Calculated properties

Formula & Symmetry & Theory & Density [g/cm³] & Energy above competing phases [meV/atom] & Cohesive energy [eV/atom] & States at Fermi level [per eV per atom] \\
\hline
Cu8Ag & I4/mmm & r2SCAN & 9.39 & 52 & 3.73 & 0.29 \\